First-principles data

We ran PBE on silicon-site aluminum (Al_Si) in rhombohedral ordered MgGe0.5Si0.5O3 in R3 (substituted fraction x = 1/4) and found that its substitution energy E_sub is 1.76 eV.

When CdGeCl6 in R3 is calculated with PBE+D3(BJ), the effective mass of electrons is 1.02 m_e.

We ran PBEsol on HgBa2CuO4 in P4/mmm and found that its electronic DOS in a window of about ±0.4 eV centered on the Fermi energy is 0.105 states/eV per atom.

We ran HSE06 on the C-type lutetium disilicate (110) surface (slab thickness = 10.6 Å) and found that its VBM depth below vacuum is 7.84 eV.